{"formula": "PtAg", "sg": "No. 123", "xc": "DFT-PBE", "remark": "doubtful: the cell and its end members may not have kept one structure", "mixing energy relative to Pt and Ag in the Fm3̄m structure [meV per atom]": 50.66}